[r²SCAN] Mn substituted at Ni sites of the NiAl(110)/wurtzite AlN(0001̄) coincidence interface, N-terminated on the AlN side, solute on an Ni site 2.7 Å from the interface, one per 0.93 nm², 8:11 cell match, 12.4° rotation, AlN strain 3.7% and -2.7% (remark: not checked against measurements; an idealized interface, with no sites tried inside the AlN): ΔE_seg from a substitutional site in bulk NiAl (negative = attractive) = -0.61 eV
[r²SCAN] Ti on the Al site at the coincidence interface between NiAl(110) and Ta-terminated TaN(0001) in the WC structure, area per solute 1.51 nm², supercell with 13:20 surface cells, rotation angle 16.1°, in-plane strains in TaN of 1.5% and -0.6% (remark: not checked against measurements; an idealized interface, with no sites tried inside the TaN): solute segregation energy to the energetically preferred site from a substitutional site in bulk NiAl (negative if bound) = -0.16 eV